{"formula": "F-terminated amorphous HfO₂ (6.7 F nm⁻²)", "case": "surface Hf atom (bonded to 4 O and F, and to 2 F of the adsorbate; 3.3 Å below the adsorbate-free surface's top heavy atom) beside reacted NF3 (split into NO (with O from the slab, with no bond to the surface) and 3 × F (on Hf)), adsorbed at an areal density of 0.84/nm²", "xc": "PBEsol ΔSCF on r²SCAN+rVV10 geometries", "remark": "its lab check passed, but had no case like this; one small patch, and a learned potential made the glass; the surface is metastable, as it has a lower form; other products may be lower; less sure for a transition metal in a compound", "Hf 4f7/2 chemical shift referenced to the substrate's own Hf 4f7/2 line [eV]": 0.36}